Computed values

crystal	symmetry	system	method	remark	result	expt.
Ba₂HfS₂Se₂(001) surface	I4/mmm	16.2-Å-thick slab	r2SCAN meta-GGA	-	calculated smallest valence-to-conduction band gap at the same k-point 1.069 eV	-
Mg₂HgZn₂Te₅(100) surface	Imm2	4.4-Å-thick slab	HISS	-	calculated smallest valence-to-conduction band gap at the same k-point 3.285 eV	-
ordered Rb₀.₅Li₀.₅Br(100) surface	Immm	6.4-Å-thick slab	HISS	-	calculated smallest valence-to-conduction band gap at the same k-point 5.239 eV	-
TlCdInBr₆	-	thin (11-20)-oriented layer, thickness ≈ 10 Å, Cl substituted for the outermost Br	HSE06 hybrid DFT	-	calculated smallest valence-to-conduction band gap at the same k-point 4.035 eV	-
HfNAt	Pmmn	-	rev-vdW-DF2	-	calculated smallest valence-to-conduction band gap at the same k-point 1.076 eV	-
SrO2	-	(100) film, about 10 Å thick	HISS	-	calculated smallest valence-to-conduction band gap at the same k-point 4.844 eV	-
ordered Mg₀.₅Cd₀.₅S(010) surface	Pmc2₁	7.0-Å-thick slab	GGA-PBEsol	-	calculated smallest valence-to-conduction band gap at the same k-point 2.391 eV	-
TiS3	Cmcm	sheet, 3 layers	DFT-LDA	doubtful: the gap is so narrow that the bands may be crossed or inverted	calculated smallest valence-to-conduction band gap at the same k-point 0.079 eV	bulk TiS3 (P21/m): band gap = 1.3 eV
KNaZnSe₂(001) surface	C2/c	8.1-Å-thick slab	HSE06 hybrid DFT	-	calculated smallest valence-to-conduction band gap at the same k-point 2.813 eV	-
UO2F2	R-3m	sheet, 2 layers	HISS	-	calculated smallest valence-to-conduction band gap at the same k-point 6.467 eV; hole eff. mass (directional harmonic avg.) 5.199 m₀	-
SrTe₃(100) surface	P-42₁m	7.8-Å-thick slab	HISS	-	calculated smallest valence-to-conduction band gap at the same k-point 2.011 eV	-
ordered InSe₀.₅S₀.₅	Pmn2₁	two-dimensional (2D) nanosheet, 2-layer stack	HISS	-	calculated smallest valence-to-conduction band gap at the same k-point 2.409 eV	-